DFT results

According to revTPSS, Sn2Ge3Se2Te2S (Cm) (remark: doubtful: it includes the strain energy of another functional's geometry) has an enthalpy of mixing ΔH_mix from the Cm end members Sn2Ge3Se2Te3 and Sn2Ge3Se2S3 of 7.319 meV atom⁻¹.